Compound; Case; Functional; Remark; Stable charge state across the a-InGaZnO4 band gap [e]
F-decorated O vacancy near the interface of amorphous SiO2 on amorphous InGaZnO4 (interface model 2); 1.8 Å into the amorphous SiO2 from interface 2; r2SCAN; "one site in one model; shallow levels aren't counted"; 1